{"formula": "PbCdSn2Te2Se2", "sg": "Pmmm, no. 47", "xc": "optB88-vdW", "remark": "doubtful: the cell and its end members may not have kept one structure", "energy of mixing from PbCdSn2Se4 and PbCdSn2Te4 in the Pmmm structure [meV/atom]": 40.17}